Simulation summary

Within RPBE//r2SCAN+rVV10, the etch step (*O)SiF3 + HF(g) + HF(g) → *OH + HF(g) + SiF4(g) (HF breaking the last Si-O back bond, with a second HF as the proton's relay; once the site has reacted with 2 HF) on α-cristobalite SiO2(101) with 4.9 × 10¹⁴ NH2 cm⁻² (1.63 nm² cell) (remark: not checked against measurements; a better way to the gas may need less; the surface is metastable, as it has a lower form) is found to have a desorption energy of both gaseous products of 0.23 eV.